Calculated properties

As_Ni in FM Ni(100) (site depth 5.2 Å) was studied in rev-vdW-DF2 (remark: this method missed its lab check on pure metals), where its substitution energy of As for Ni (As referenced to gas-phase AsH3 minus 3/2 H2, Ni to ferromagnetic bulk Ni) equals -1.34 eV.
Within DFT-HSE06, a complex of a fluorine-on-oxygen substitution and a lutetium-on-hafnium substitution in monoclinic HfO2 (charge -1, spin 1/2, on the O site with 3 Hf at a mean 2.08 Å, about C1 symmetry, nucleus: Hf with 6 O at 2.07 to 2.28 Å and 1 F at 2.16 Å, with the most spin) (remark: hardly checked against measurements for such a metal; the orbital term is left out, and may be large; the isotropic part lacks core polarization) is found to have a ¹⁷⁷Hf isotropic hyperfine parameter a_iso of -11.5 MHz and an axial part (A∥ − A_iso)/2 of the ¹⁷⁷Hf hyperfine tensor of 7.35 MHz.